First-principles data

Q: What does HSE06 ΔSCF on r2SCAN+rVV10 geometries give for an F atom (bonded to Xe) of intact adsorbed XeF2 on fluorinated (-111) facet of m-HfO2 (θ_F = 18.3 nm⁻²) (coverage = 0.76/nm2) (remark: its lab check passed, but had no case like this; the surface is metastable, as it has a lower form; a bond of the surface opens; less sure, as electrons probably drifted into a level that the hole pulls down)?
A: The EB(F 1s) (adsorbate-free surface E_vac = 0, calibrated to one experimental line) is 692.36 eV.

Task: estimate the PBEsol ΔSCF on r2SCAN+rVV10 geometries result for an F atom (bonded to C of the surface) of reacted F2 (split into CH3F (with CH3 from the slab, with no bond to the surface) and F (on Si)) on Si(111), with one CH3 on each top Si atom (coverage 0.87 per nm²) (remark: other products may be lower).
Answer: EB(F 1s) (adsorbate-free surface E_vac = 0, calibrated to one experimental line) 691.24 eV

Q: What does HSE06 ΔSCF on r2SCAN+rVV10 geometries give for an F atom (in F3Ti; bonded to Ti; one of 3 alike) of the adsorbed product of the step O-H* + TiF4 → O-TiF3* + HF on hydroxylated anatase TiO2 (001) facet with 4.7 singly coordinated OH groups per nm² (coverage = 0.78/nm2) (remark: its lab check passed, but had no case like this; the real surface's full reconstruction is left out; the product may have lower forms)?
A: The EB(F 1s) (adsorbate-free surface E_vac = 0, calibrated to one experimental line) is 690.06 eV.

Task: estimate the PBEsol ΔSCF on r2SCAN+rVV10 geometries result for a surface F atom (bonded to Al; 0.1 Å below the adsorbate-free surface's top heavy atom; F-Al 1.66 Å; one of 3 alike) beside intact adsorbed SiMe3Cl on AlN(0001), with three F for every four top Al atoms (coverage 1.00 per nm²) (remark: its lab check passed, but had no case like this; the slab has an unscreened polarization field; the slab's own field lowers the top's lines by roughly 0.55 eV against the substrate's; at best metastable, as a reacted form is lower; a bond of the surface opens).
Answer: EB(F 1s) (adsorbate-free surface E_vac = 0, calibrated to one experimental line) 690.18 eV

Q: What does HSE06 ΔSCF on r2SCAN+rVV10 geometries give for an F atom (bonded to B; accepting an H bond from N; one of 2 alike) of intact adsorbed BF3 on OH/NH-terminated β-Si3N4(0001) with 6.0 OH nm⁻² and 6.0 NH nm⁻² (coverage = 0.67/nm2) (remark: its lab check passed, but had no case like this; the surface is metastable, as it has a lower form; a bond of the surface opens)?
A: The EB(F 1s) (adsorbate-free surface E_vac = 0, calibrated to one experimental line) is 690.58 eV.